First-principles data

Compound  Space group  Case  Theory  Volume [Å³/atom]
vanadium rhenium boride (VRe5B3)  P2  spin-unpolarized  r²SCAN  11
Ru-Ta-In compound Ru2TaIn  Fm-3m  -  r²SCAN  16